First-principles data

Calculations on *CH₂C(CH)OH → *CH₂C(CH)O + *H over Ru(0001) with harmonic transition-state theory on r2SCAN+rVV10//rev-vdW-DF2 (remark: the same calculation in rev-vdW-DF2 missed its lab check on barriers) yield a log10(kf/s⁻¹) at 200 °C of 7.4, a log10(kf/s⁻¹) at 300 °C of 8.4, a log10(kf/s⁻¹) at 400 °C of 9.0 and a log10 of the reverse reaction rate per site in s⁻¹ at unit coverages and 300 °C of 4.7.
With detailed balance with unit sticking on rev-vdW-DF2, we obtain for CH₃C(CH₂)CH₃* on mixed Ru/Si-terminated RuSi(110) (CsCl structure) (remark: this method missed its lab check on binding energies) a log10(kd/s⁻¹) for desorption at 200 °C of 9.0, a log10(kd/s⁻¹) for desorption at 300 °C of 10.4 and a log10(kd/s⁻¹) for desorption at 400 °C of 11.3.
Calculations on Bi on Hf's site in monoclinic HfO2 (space group P21/c) (net spin 0 μB at charge +1 and 1 μB at charge 0) with r²SCAN (remark: one charge is never the lowest (negative U); such values missed their lab check) yield a FWHM at 0 K of the luminescence from electron capture by a centre of charge +1 of 0.60 eV.
With LAK + Boltzmann transport with a constant mean free path, we obtain for CaPdIn2 (space group Cmcm) (r2SCAN structure, axes a < c < b) (remark: the same calculation in r2SCAN missed its lab check; a component's sign depends on the scattering that is assumed) a 295 K ordinary Hall coeff. (low field, B along a, − for electrons, + for holes) of -0.688 ×10⁻¹⁰ m³/C, a low-field ordinary Hall constant at 295 K for a field applied along the b direction (positive if hole-like) of 4.30 ×10⁻¹⁰ m³/C, a low-field ordinary RH (295 K, H ∥ c) of -0.967 ×10⁻¹⁰ m³/C and an ordinary Hall coefficient R0 in the weak-field limit at 295 K, averaged over directions (negative for electron-like carriers) of 0.883 ×10⁻¹⁰ m³/C.
Calculations on ML SnTe (structure type: SnS) (at +4% strain along the zigzag axis with the other axis held, relaxed from a polar start) with LDA (remark: not checked against measurements; the polar form is unstable; another form is lower than the polar one) yield an armchair-direction cell parameter of 4.436 Å, a lattice constant along the zigzag direction of 4.613 Å, a vertical centre-to-centre distance between the highest and lowest atoms of 3.06 Å, an off-centre shift of the cations in the armchair direction of 0.066 Å, a 2D polarization (in-plane) of 67 pC/m and a metal-ion effective charge averaged over its polar off-centering of 6.5 e.
Calculations on an In atom (bonded to 5 O; 3.78 Å from the defect) at an O vacancy (charge +2; the missing O was bonded to 1 In and 3 Zn; nearest metals In at 1.6 Å, Zn at 2.5 Å, Zn at 2.5 Å, Zn at 2.7 Å and Ga at 3.0 Å) in In-Ga-Zn oxide (amorphous, 1:1:4 metal atomic ratio) with r²SCAN (remark: not checked against measurements; a learned potential made the glass; without the cell's charged background, about 0.2 eV higher per unit of positive charge; with the core hole its sign may differ) yield an initial-state ΔBE(In 1s) vs. the In mean in the defect-free film of 0.44 eV and an In 1s binding energy shift in the initial-state approximation, relative to the same atom without the defect of 0.17 eV.
Calculations on [Cu(CHO₂)(H₂O)₅]⁺(aq) (octahedral, doublet, ligand bound by 1 carboxyl O; ligand, in any protonation state: formate) with ωB97M-V/SMD//B3LYP-D4 with no outer waters yield a partial charge on Cu from IAO population analysis of 1.44 e, a Σq_IAO over the CHO₂ ligand of -0.71 e, an IAO group charge averaged over the water ligands of 0.06 e, a charge of the most positive hydrogen atom in the intrinsic atomic orbital basis of 0.439 e and a spin density condensed to the copper atom of 0.79.
With optB88-vdW//rev-vdW-DF2, we obtain for monoclinic PtI₃ (space group C2/c, monoclinic) (remark: not checked against measurements) an E_f (from solid Pt and I₂ gas) of -0.49 eV/atom.
With RPBE//rev-vdW-DF2, we obtain for Al(N(CH₃)₂)I2 adsorbed on Al-terminated Al₃Ti(110) (remark: the same calculation in rev-vdW-DF2 missed its lab check) an energy of adsorption (negative = exothermic) of -1.36 eV and an E_form (ref. Al(s), CH₄(g), NH₃(g), HI(g), H₂(g)) of -1.16 eV.
With r2SCAN on HSE06 geometries, we obtain for the O-vacancy pair (O_N–V_Ga) in wurtzite GaN (space group P6₃mc, hexagonal) (charge +1, spin 3/2, about Cs symmetry, nucleus: Ga with 4 N at 1.93 to 1.94 Å, 1.93 Å from the atom with the most spin, mean of 2 alike, the lower in isotropic coupling's size of 2 such) (remark: a state with opposed spins is lower; the ground state is unsure) a ⁶⁹Ga quadrupolar coupling constant CQ of 9.77 MHz and a spin density integrated over the atom's Voronoi cell of -0.006 electrons.
Calculations on the N-vacancy pair (N_O–V_O) in monoclinic HfZrO₄ (space group Pc, monoclinic) (polar orthorhombic phase, Hf and Zr in alternate (001) planes, charge +3, on the O site with 2 Hf at 2.04 to 2.14 Å and 1 Zr at 2.17 Å and the O site with 2 Zr at 2.03 to 2.16 Å and 1 Hf at 2.13 Å, atom: Hf with 5 O at 2.05 to 2.10 Å and 1 N at 2.17 Å, 2.2 Å from the defect) with r²SCAN yield a ground-state Bader charge of Hf of 2.58 e and a change in Hf Bader charge relative to the perfect crystal of -0.08 e.
Calculations on SiBr₄ adspecies on the Si termination of Mo₃Si(110) with optB88-vdW//rev-vdW-DF2 (remark: the same calculation in rev-vdW-DF2 missed its lab check on binding energies) yield a G_ads (harmonic), 10 Pa, 200 °C of 0.54 eV, a G_ads (harmonic), 10 Pa, 300 °C of 0.79 eV and a G_ads (harmonic), 10 Pa, 400 °C of 1.03 eV.
With HSE06, we obtain for Fe incorporated on the Zr sublattice (Fe_Zr) in monoclinic ZrO₂ (space group P2₁/c, monoclinic) (charge +1, spin 5/2, about C1 symmetry, nucleus: Fe with 6 O at 1.80 to 2.22 Å, part of the defect and with the most spin) (remark: transition-metal guests' couplings missed their lab check; the orbital term is left out, and may be large) a smallest-magnitude eigenvalue of the iron-57 hyperfine A-tensor of -5.47 MHz, a ⁵⁷Fe hyperfine coupling constant A2 (principal values A1, A2, A3 in order of magnitude) of -12.6 MHz, a principal ⁵⁷Fe hyperfine coupling constant of largest magnitude of -13.3 MHz and a core polarisation contribution to the ⁵⁷Fe Fermi contact coupling of -25.3 MHz.
With r2SCAN+rVV10, we obtain for H2O adsorbed on a full inhibitor layer of hexafluoroacetylacetone (enol) (bound by Hhfac + NH2* → C5HO2F6* + NH3; 1.7 per nm²) on amorphous Si3N4 with 4.3 NH2 and 4.3 NH per nm² (1.16 nm² cell) (remark: this method missed its lab check on layers' densities and losses; one patch of a glass that a learned potential made; the slab has a lower form) an energy change on adsorption of the intact molecule (negative if bound) of -0.37 eV.
With r2SCAN+rVV10, we obtain for Hf₀.₅Zr₀.₅O₂:Ti (6.25 cat%) in the monoclinic P21/c phase (clamped to the polar phase's (111) plane at +1% biaxial strain, in its own lowest orientation, one quasi-random Hf15Zr15Ti2O64 cell) (remark: not checked against measurements) a film energy relative to the polar orthorhombic phase (Pca2_1) film of 19.4 meV per formula unit.
Calculations on the electron-attachment-induced cleavage of vapor-phase CHFCl into neutral CHF and the atomic chlorine anion with PBE0-D3(BJ)//ωB97X-D3(BJ) (remark: not checked against measurements) yield a 0 K thermochemical threshold energy of 0.28 eV.